According to rev-vdW-DF2, the TS geometry for migration of atomic fluorine into the NiSi(010) surface terminated by both Ni and Si (axes b < a < c, the most weakly bound atom of an adsorbed layer of 5.2 F atoms/nm² (3 per cell), with the others left on the surface, between its most stable site on the surface and that up to 2.15 Å deep) (remark: the saddle leads to a state with a displaced host atom) has a maximum displacement of a substrate atom due to all F atoms in the supercell of 1.57 angstrom and an E_strain of the host lattice (whole cell, due to all F atoms) of 2.31 eV. According to ωB97X-D3(BJ), the reaction of Co(acac)2 with BCl3 in the gas phase to give Co(acac)Cl and BCl2OC(CH3)(CHC(CH3)(O)) (acac: acetylacetonate) has a transition-state entropy at 298 K and 1 bar (relative to the separated reactants, quartet path, step 1 of 2) of -165.5 J/(mol K) and a zero-point contribution to the transition-state enthalpy (relative to the separated reactants, quartet path, step 1 of 2) of 2.5 kJ/mol. According to rev-vdW-DF2, the transition state for diffusion of F into the Si-terminated NiSi2(111) surface (the most weakly bound atom of an adsorbed layer of 9.8 F atoms/nm² (5 per cell), with the others left on the surface, between its most stable site up to 2.58 Å deep and that 2.58 to 5.16 Å deep) (remark: a whole plane shifted sideways, so it may depend on the slab's size) has a frequency ν of the softer of the two F vibrations perpendicular to the diffusion path, host held fixed of 275 cm-1 and an upper transverse-mode frequency of fluorine in the rigid-lattice approximation of 435 cm-1. At the rev-vdW-DF2 level, SiBrCH3* → CH3* + SiBr* on the Si-terminated ZrSi2(021) surface (c < a < b) shows a length of the breaking C-Si bond in the transition state of 2.26 angstrom, a ν_imag of the transition state (magnitude, slab frozen) of 213 cm-1, a total net Bader charge of the adsorbed species in the TS geometry of -0.54 e and an E_ZPE(TS) − E_ZPE(IS) of -0.04 eV. According to rev-vdW-DF2//r2SCAN+rVV10, the reaction H(surface) + HF(g) → F(surface) + H2(g) on diamond(100)-(2×1), with one H on each dimer atom, after replacing 7.9 H per nm² by F (simulation cell with a 1.01 nm² cross-section parallel to the surface) (remark: r2SCAN+rVV10 missed its lab check on metals) has a ΔEr averaged over coverage from 0 to this value of 0.71 eV and an avg. reaction energy, initial coverage 4.0 nm⁻², final coverage as stated of 0.77 eV. According to rev-vdW-DF2, the reaction NH3* + F* → NH2* + HF* on Al-terminated Ni2Al3(10-11) (remark: not checked against measurements) has a reaction energy E_rxn, non-interacting separate adsorbates of 1.21 eV. At the DFT-r2SCAN level, the 10 O atoms (those within 4 Å of the defect) at an O vacancy (charge +2; the missing O was bonded to 1 In and 2 Ga; nearest metals Ga at 1.7 Å, In at 2.3 Å, Ga at 2.9 Å, Ga at 3.0 Å and In at 3.5 Å) in a-In–Ga–Zn–O with cation ratio In:Ga:Zn = 3:2:1 (remark: not checked against measurements; a learned potential made the glass; without the cell's charged background, about 0.2 eV higher per unit of positive charge) shows an average initial-state O 1s BE shift vs. the same atoms in the defect-free cell of 0.10 eV. At the rev-vdW-DF2//r2SCAN+rVV10 level, the reaction AsH3(g) → AsH2* + H* (dissociative adsorption; AsH2 goes to the Ga atom and H to the As atom) at two bonded surface atoms (bare Ga and bare As) on clean GaAs(110) (ε∥ = +1.5%) (cell cross-section 1.39 nm² parallel to the surface) (remark: r2SCAN+rVV10 missed its lab check on barriers) shows a transition-state energy relative to the adsorbed state of 1.12 eV, a TS energy vs. separated reactants of 0.61 eV and an activation energy of the reverse reaction of 1.22 eV. At the LAK on r2SCAN geometries level, an O atom (bonded to 1 In, 1 Ga and 1 Zn; 3.00 Å from the defect) at an O vacancy with one H 3.4 Å away (charge -1; as H on metal; the missing O was bonded to 2 Ga and 2 Zn; the metals nearest to the vacant site are Zn at 1.3 Å, Zn at 1.6 Å, Ga at 2.3 Å, In at 2.8 Å and Ga at 3.2 Å) in amorphous InGaZnO4 quenched at 3 K/ps (remark: such values missed their lab check; a learned potential made the glass; it may ionize in a larger cell; metals trap two of the electrons, and in HSE06 such forms are almost never as stable as charge +1) shows an electric quadrupole coupling constant C_Q of the O-17 nucleus of 4.94 MHz. According to DD-PBE0 on HSE06 geometries, Mo on the Zr site (MoZr) in monoclinic zirconium dioxide (space group P2_1/c) (charge -1, spin 3/2, about C1 symmetry, nucleus: O with 2 Zr at 2.00 to 2.13 Å and 1 Mo at 2.03 Å, 2.03 Å from the atom with the most spin) has an isotropic part of the ¹⁷O hyperfine tensor of 1.05 MHz, an axial component of the ¹⁷O hyperfine tensor, (A∥ − A_iso)/2 of 1.73 MHz, a ¹⁷O CQ of -1.36 MHz and a spin density integrated over the atom's Voronoi cell of 0.089 electrons. At the RPBE on r2SCAN geometries level, Hf on the vanadium site (Hf_V) in hexagonal vanadium nitride (space group P-6m2) (Δμi ≤ 0 and vacancy E_f ≥ 0 as the only bounds on the rich limits, no limits from other compounds) (remark: not checked against measurements) shows a solution energy of Hf under V-rich conditions, relative to bulk Hf of 0.93 eV and a solution energy of Hf under N-rich conditions, relative to bulk Hf of -1.02 eV. According to HSE06-D3(BJ)//r2SCAN+rVV10, the etch step (*GeH)(*Si)2Si(OH) + HF(g) + H2O(g) → (*Si)2SiF(OH) + *GeH2 + H2O(g) (HF breaking the Si-Ge dimer bond, with H2O as the proton's relay) on Si0.5Ge0.5(100) with each Si–Ge dimer capped by OH at Si and H at Ge, alternating sides along the row (scission of the 2.47 Å bond at the Si center initially coordinated by one O (1.66 Å), two Si (2.35, 2.36 Å) and one Ge (2.47 Å), 1.22 nm² cell) (remark: its k-points omit Γ, so the gap may be too wide; one random arrangement of the alloy) has a calculated band gap of the thin slab before the reaction step, including surface states of 1.89 eV, a highest occupied orbital energy of the initial slab on the absolute vacuum scale of -4.98 eV, a vacuum-referenced lowest unoccupied eigenvalue of the slab prior to the step of -3.09 eV, a calculated Eg (thin slab with surface states, after the step, any gaseous product desorbed) of 1.97 eV, a highest occupied eigenvalue of the reacted slab, referenced to the vacuum level, with no gas-phase products present of -5.11 eV and a bottom of the slab's unoccupied states relative to vacuum at the end of the step, with any evolved gas removed of -3.13 eV. According to DFT-HSE06, an N atom (bonded to 1 Ge at 1.92 Å and 3 Ga at 1.96 to 2.02 Å; bonded to the added Ge; 1.5 Å into the GaN from the interface at the Ga face (0001) of GaN) at a Ga dangling bond (backed by three N) with Ge in place of the Ga (charge +1; spin moment 1 μB; 0.9 Å into the GaN from the interface at the Ga face (0001) of GaN) in a stack of Al2SiO5-covered GaN(0001) (remark: one small model of the interface) has a ground-state IAO charge of N of -0.84 e. At the harmonic transition-state theory on r2SCAN+rVV10//rev-vdW-DF2 level, AlH2(acac)* → AlH(acac)* + H* on the Mo(110) surface (acac: acetylacetonate) (remark: the same calculation in rev-vdW-DF2 missed its lab check on barriers) shows a decadic logarithm of the forward rate coefficient in s⁻¹ at 200 °C of 13.0, a decadic logarithm of the forward rate coefficient in s⁻¹ at 300 °C of 13.0, a decadic logarithm of the forward rate coefficient in s⁻¹ at 400 °C of 13.1, a log10 of the reverse rate constant in s⁻¹ at 300 °C, per site at unit coverages of 9.5 and a log10 γ at 300 °C, γ = reaction probability per gas-surface collision of 0.0. According to DFT-PBEsol, a periodically ordered alloy containing 1 C_Al per 8 Al lattice sites in aluminum nitride (space group P6_3mc) (wurtzite, neutral Al7CN8 cell (Cm), pulled along [0001] with lateral and shear stresses relaxed to zero) (remark: not checked against measurements; the cell distorts with no load, and only one orientation of that was followed; earlier instabilities weren't tested) has an ideal strength in tension (first peak of the true stress vs. strain curve) of 28.8 GPa, an engineering tensile strain at peak stress of 11.2 % and a change in ideal tensile strength relative to the pure host of -30.0 %. According to DFT-r2SCAN, an extra Co atom in amorphous Si4O5N2 (charge +1, mean over cells) (remark: a learned potential made the glass) has a Bader charge of Co in the initial state of the migration of 0.71 e, a N↑ − N↓ in the initial state of migration of 2 μB, a nearest-neighbor distance of Co in the initial state of migration of 1.89 angstrom and a network deformation energy of the glass in the initial configuration of the diffusion hop of 1.16 eV. At the r2SCAN+rVV10 level, the reaction Zr(tfac)3* + F* + Htfac(g) → Zr(tfac)4* + HF(g) (tfac = trifluoroacetylacetonate) at a top Zr atom (originally bonded to 6 F; already out on the surface, 6.4 Å from its lattice site) on fluorinated monoclinic ZrO2(-111), with 18.0 F per nm² (in a rebuilt form of the surface, 1.33 nm² cell) (remark: not checked against measurements; a state may be metastable; crowded by its periodic images; includes a rearrangement of the surface; the surface has many rebuilt forms, and lower ones may exist; the surface is metastable, as it has a lower form) shows a reaction energy for uptake of the ligand of 0.33 eV. According to r2SCAN on r2SCAN+rVV10 geometries, a surface Hf atom (bonded to 6 O, and to O of the adsorbate; 1.6 Å below the adsorbate-free surface's top heavy atom) beside the adsorbed product of the step O-H* + O-Zr(OH)3* → (O)2Zr(OH)2* + H2O (earlier: ZrCl4 binds at O-H and loses Cl as HCl, then H2O replaces the grafted group's Cl with OH, releasing HCl (three times)) on hydroxylated m-HfO2(-111) slab with 2.3 singly coordinated and 2.3 bridge-bonded OH groups per nm² of surface (θ = 0.76 nm⁻²) (remark: the product may have lower forms) has a ground-state Bader charge of Hf of 2.65 e and a Bader charge on core-ionised Hf, counting the hole's positive charge of 2.79 e. At the PBEsol on HSE06 geometries level, Al on La's site next to a vacancy of O in hexagonal La2O3 (space group P-3m1) (charge +1, spin 1/2, on the O site with 6 La at a mean 2.73 Å, about Cs symmetry, nucleus: La with 6 O at 2.34 to 2.77 Å, 3.89 Å from the atom with the most spin, mean of 2 alike) (remark: the isotropic part lacks core polarization) shows an isotropic HFCC for lanthanum-139 of 209 MHz and a b(¹³⁹La) (A∥ = a_iso + 2b) of 21.9 MHz. According to DFT-r2SCAN, a Zn atom (bonded to 4 O; to 5 O without the defect; 2.24 Å from the defect) at an O vacancy holding one H (charge +1; as H on metal; the missing O was bonded to 3 In and 1 Zn; nearest metals In at 2.0 Å, Zn at 2.2 Å, In at 2.2 Å, In at 2.7 Å and Zn at 3.3 Å) in amorphous In-Zn oxide (In:Zn = 2:1) (remark: such values missed their lab check; a learned potential made the glass) has a zinc-67 quadrupolar coupling C_Q of 26.7 MHz and an EFG asymmetry parameter η of 0.83. At the PBEsol (partly with r2SCAN force constants) + T-matrix and Boltzmann transport level, Hf on the Si site (HfSi) in beta-silicon nitride (space group P6_3/m) (defect charge -2, conc. 1E20 cm-3, w/o free-carrier scattering, directional avg.) (remark: the same calculation in r2SCAN missed its lab check on dopants that give free carriers; the defect's scattering is probably a little low; this method makes the pure crystal's conductivity far too high) shows a lattice thermal conductivity κL at 200 K of 50.6 W/(m K), a lattice thermal conductivity κL at 400 K of 35.0 W/(m K) and a lattice thermal conductivity κL at 600 K of 27.5 W/(m K). According to RPBE on r2SCAN geometries, vacancy-mediated migration of Ru in hexagonal titanium (space group P6_3/mmc) (on the Ti sublattice, in a pair with one Ti vacancy) (remark: not checked against measurements; a lower path may be missing) has an in-plane migration barrier, (001) plane of 0.65 eV and an E_saddle,max (solute hops) − E_min (solute–vacancy pair) of 0.65 eV. At the HISS level, nitrogen on the oxygen site near the interface of a-Al2O3 on a-InGaZn4O7 (1.0 Å into the amorphous InGaZn4O7 from interface 1, at a site bonded to 1 Al + 2 Ga + 1 Zn, Fermi level at the VBM of amorphous InGaZn4O7, against N2 molecules and O2 molecules) (remark: one site in one model; includes a wider rearrangement of the stack; not checked against measurements) shows a defect formation energy in charge state +3 of -0.52 eV, a defect formation energy in charge state +2 of 0.82 eV and a defect formation energy in charge state +1 of 2.87 eV. According to HSE06+rVV10 on r2SCAN+rVV10 geometries, one Y atom on suspended single-layer 1H-MoTe2 containing one Mo vacancy (remark: not checked against measurements; a trap on the path costs more to leave; leaving the opening costs more) has a barrier to cross the sheet from its landing position of 0.28 eV. At the r2SCAN+rVV10 level, a tetragonal PbZr0.5Ti0.5O3(001) thin film (space group P4mm) with chromium (001) top and bottom electrodes shorted together (17 cation planes thick, ending in (Zr,Ti)O2, ordered alloy, bcc Cr strained to fit the film, abrupt single-domain model) (remark: not checked against measurements; carriers spilled into the film in r2SCAN+rVV10, so barriers and fields reflect a pinned band edge, not the interface) shows a zero-field polarization along the film normal for the mid-film geometry of 80.4 μC/cm² and an electric displacement D at the film center of 79.2 μC/cm². At the LAK on r2SCAN geometries level, an O atom (bonded to 2 Ga and 1 Zn; 3.63 Å from the defect) at interstitial H (charge -1; as a hydroxyl; nearest metals Ga at 2.3 Å, Zn at 2.5 Å, Ga at 2.7 Å, Zn at 2.8 Å and Ga at 2.9 Å) in a-Ga-Zn-O (cation ratio Ga:Zn = 2:1) (remark: such values missed their lab check; a learned potential made the glass; metals trap two of the electrons) shows an electric quadrupole coupling constant C_Q of the O-17 nucleus of 3.52 MHz. According to HISS, H interstitial in amorphous Sn-Zn-O (Sn:Zn = 1:1) (remark: a learned potential made the glass; the activation energy is too high, to judge by measurements on In-Ga-Zn oxides) has a σ(Em) for long-range migration from the deepest site, over samples, q = +1 of 0.12 eV. According to PBEsol on r2SCAN geometries, Sn in solid solution in cubic hafnium carbide (space group Fm-3m) (Δμi ≤ 0 and vacancy E_f ≥ 0 as the only bounds on the rich limits, no limits from other compounds) (remark: the same calculation in r2SCAN missed its lab check) has an activation energy for C-vacancy-mediated diffusion at equilibrium under Hf-rich conditions, referenced to the most stable site of 3.32 eV and an equilibrium activation energy Q for diffusion via C vacancies in the C-rich limit, measured from its lowest-energy site of 6.97 eV. At the r2SCAN+rVV10 level, the band of the bend of OH bonded to Si (mixed with the Si-O stretch of OH bonded to Si; motion of the slab's own bonds; 4 modes per cell) at the reacting site before the step La-O-H* + HfCl4 → La-O-HfCl3* + HCl (earlier: LaCp3 binds at O-H and loses Cp as CpH, then H2O replaces the grafted group's Cp with OH, releasing CpH (twice)) on hydroxylated α-cristobalite SiO2(101) (single silanols, 4.9 OH/nm²) (cell covering 1.6 square nanometres) (remark: such values missed their lab check in r2SCAN+rVV10; other bonds also changed, which the equation doesn't show) shows a min. harmonic freq. in the band of 949 cm-1 and a max. harmonic freq. in the band of 970 cm-1. At the DFT-r2SCAN level, silicon on the aluminum site near the interface of a-Al2O3 on a-SiO2 (distance to interface 2 = 1.7 Å, in a-Al2O3, O coordination number 4) (remark: one site in one model; includes a wider rearrangement of the stack; not converged with the cell's size; an unsure charge correction; the same calculation in HSE06 missed its lab check) shows an effective electron correlation energy, U_eff, of the defect in charge state 0 of -1.41 eV. According to rev-vdW-DF2, the reaction TiCpCl3* → TiCl3* + (Cp)* on Al-terminated Al3Ti(110) precovered with 5.0 C2H5 per nm² (1.4 nm² of surface per periodic cell) (remark: this method missed its lab check on clean surfaces' barriers; the program warned about an electronic state; the layer rearranges into a higher form than its reference, and a lower one may exist; a lower path, on which other bonds change too, may exist; it binds differently on the clean surface; the clean surface's value is doubtful) has a ΔETS relative to the clean surface (gas-phase reference for both) of 3.62 eV. According to ωB97X-D3(BJ), gaseous ZrCl3(NiPr2) (name: trichloro(diisopropylamido)zirconium) has a Hirshfeld charge of the zirconium atom of 0.60 e, a minimum Hirshfeld atomic charge q(Cl) of -0.22 e, a maximum Cl partial atomic charge (Hirshfeld) of -0.19 e and a Hirshfeld group charge of the N(i-Pr)₂ ligand of 0.03 e.